r2SCAN+rVV10 run on Au2Cd2Cs [I4/mmm, tetragonal], (102) slab finished: work function φ = 2.96 eV
DFT (r2SCAN) run on AlO6RhSr2 [Fm-3m, cubic] finished: atomic volume = 11.3 Å³ per atom
DFT (r2SCAN) run on WO3 [Aem2], temperature: 300 finished: phonon thermal conductivity κph in the direction where it is highest, from the Boltzmann equation with r2SCAN at 300 K = 7.48 W/m-K, average LTC at 300 K excluding isotope scattering, from r2SCAN Boltzmann transport calculations = 4.79 W/m-K, relative weight of four-phonon processes in the scattering of heat-conducting phonons at 300 K (r2SCAN Boltzmann transport) = 9.3 %, MFP below which phonons contribute 50% of κ_lat at 300 K (r²SCAN, BTE) = 13.9 nm, lattice thermal conductivity along the a axis at 300 K from the Boltzmann transport equation with r2SCAN = 3.23 W/m-K, phonon thermal conductivity along b at 300 K from r²SCAN Boltzmann transport calculations = 7.48 W/m-K
DFT (r2SCAN) run on B2C14Ca [Cmm2, orthorhombic] finished: shear modulus μ = 86 GPa, E = 201 GPa